Calculated properties

Within r2SCAN meta-GGA, B6P2AsSb3 (P3m1) is found to have a heat of formation of 0.11 eV per atom.